{"compound": "delafossite copper(I) gallium oxide", "system": "Cu/Ga site exchange, charge: 0", "method": "r2SCAN meta-GGA", "site-exchange energy for two neighboring atoms [eV]": 2.96}
{"compound": "ScIn(BO3)2", "space_group": "R-3, rhombohedral", "system": "point defect H_i", "method": "r²SCAN with HSE06 band edges", "(+/-) transition level above the valence band [eV]": 4.06, "(+/-) transition level below the conduction band [eV]": 1.91}
{"compound": "RuPS(001) surface", "space_group": "P2_1/c, monoclinic", "system": "terminated by P over S, from the bulk band edges", "method": "r2SCAN meta-GGA", "electron affinity (EA) [eV]": 4.88}
{"compound": "BaB2Se4", "space_group": "Cccm, orthorhombic", "system": "point defect V_Ba, in the growth limit that most favours this defect", "method": "r²SCAN+rVV10 with HSE06 band edges", "formation energy E_f of the defect with charge 0 for a Fermi level at the top of the valence band [eV]": 2.08, "formation energy E_f of the defect with charge -1 for a Fermi level at the top of the valence band [eV]": 2.66, "formation energy E_f of the defect with charge -2 for a Fermi level at the top of the valence band [eV]": 3.51}
{"compound": "GeF2", "space_group": "Pnma", "system": "(110) surface, ending in Ge over F", "method": "r²SCAN+rVV10", "surface energy [J/m2]": 0.24}
{"compound": "Cu2MgSiS4", "space_group": "Pmn2_1, orthorhombic", "system": "point defect Al_Mg", "method": "HSE06 hybrid DFT", "(+/0) donor level above the valence band [eV]": 2.38, "(+/0) donor level below the conduction band [eV]": 0.68, "(0/-) acceptor level above the valence band [eV]": 2.62, "(0/-) acceptor level below the conduction band [eV]": 0.44, "(-/3-) transition level above the valence band [eV]": 3.04, "(-/3-) transition level below the conduction band [eV]": 0.03}
{"compound": "α-aluminium trifluoride(10-14) surface", "space_group": "R-3c, rhombohedral", "system": "terminated by F over AlF", "method": "r2SCAN meta-GGA", "surface energy [J/m2]": 1.17}
{"compound": "merenskyite (palladium ditelluride)", "system": "(10-10) slab, terminated by Te over Pd", "method": "r²SCAN+rVV10", "electron work function [eV]": 4.92}